Calculated properties

Formula, Space group, Case, Method, Calculated energy gap E_g of the crystal forming the junction (spin-orbit interaction included) [eV]
LiCuIn2Se4, "I-4, tetragonal", -, "HSE06 with spin-orbit coupling, on the junction's k-mesh", 1.44
inverse spinel Zn2SnO4, "Imma, orthorhombic", "plane: (1 0 0), donors: 5, acceptors: 5, bias: 0.3, permittivity: 2.8", "HSE06 with spin-orbit coupling, on the junction's k-mesh", 2.82
tetragonal double perovskite Sr2GaSbO6, -, -, "HSE06 with spin-orbit coupling, on the junction's k-mesh", 3.34
Ca4SiN4, "P2_1/c, monoclinic", -, "HSE06 with spin-orbit coupling, on the junction's k-mesh", 2.46
LiSi2P3, "Cmc2_1, orthorhombic", "donors: 10, acceptors: 10, bias: 0.3", "HSE06 with spin-orbit coupling, on the junction's k-mesh", 2.11
AlSiP, R3m, -, "HSE06 with spin-orbit coupling, on the junction's k-mesh", 1.73
rutile-type SiO2, -, -, "HSE06 with spin-orbit coupling, on the junction's k-mesh", 7.66
chalcopyrite ZnGeP2, I-42d, "donors: 5, acceptors: 5, bias: 0.7", "HSE06 with spin-orbit coupling, on the junction's k-mesh", 1.86
wurtzite-derived Zn2SbN3, -, -, "HSE06 with spin-orbit coupling, on the junction's k-mesh", 1.52